According to B3LYP-D4/C-PCM, the first transition state in the aqueous cleavage of the Si-O bond of C6H18O3Si3 (SMILES C[Si]1(C)O[Si](C)(C)[O:2][Si:1](C)(C)O1, between its mapped atoms) by acid hydrolysis with H3O⁺ (3 further explicit waters, etchant at 1 mol/L, associative path; at this point: Si-O forms and H transfer) has a Si-O distance (bond to the leaving group) of 1.651 Å, a magnitude of the imaginary frequency of 93 cm-1, a Si-O distance (forming bond) of 2.468 Å and an angle between the forming bond and the bond to the leaving group of 82 degrees. At the B3LYP-D4/C-PCM level, the second transition state in the aqueous cleavage of the Si-O bond of Si(CH3)(OH)2-OSiH3 (a cluster model of a low-k organosilicate) by NH3 (3 further explicit waters, etchant at 1 mol/L, associative path; at this point: Si-O breaks) shows a Si-O distance (bond to the leaving group) of 2.648 Å and a magnitude of the imaginary frequency of 102 cm-1. According to B3LYP-D4/C-PCM, the second transition state in the aqueous cleavage of the Si-O bond of Si(NH2)3-OSiH3 (a cluster model of silicon oxynitride) by water (3 further explicit waters, in pure water, associative path; at this point: 2 H transfers) has a Si-O distance (bond to the leaving group) of 1.719 Å and a magnitude of the imaginary frequency of 656 cm-1. At the B3LYP-D4/C-PCM level, the third saddle point along the reaction coordinate for Si–O cleavage by H₂F₃⁻ in water (SiO₂ modeled as a SiF₃-OSi(OH)₃ cluster) (3 further explicit waters, etchant at 1 mol/L, associative path; at this point: H transfer) shows a Si-O distance (bond to the leaving group) of 1.849 Å and a magnitude of the imaginary frequency of 517 cm-1.